r2SCAN predicts that an O atom (bonded to 1 In, 1 Ga and 2 Zn; to 2 In, 1 Ga and 1 Zn without the defect; 3.69 Å from the defect) at an O vacancy (charge +2; the missing O was bonded to 3 In; nearest metals In at 2.1 Å, In at 2.2 Å, In at 2.2 Å, Zn at 3.0 Å and In at 3.2 Å) in InGaZnO4 with an amorphous structure (remark: not checked against measurements; a learned potential made the glass; without the cell's charged background, about 0.2 eV higher per unit of positive charge; with the core hole its sign may differ) has an initial-state chemical shift of the O 1s binding energy from its mean in the defect-free film of 0.36 eV and a change in the atom's initial-state O 1s binding energy on introducing the defect of 0.32 eV.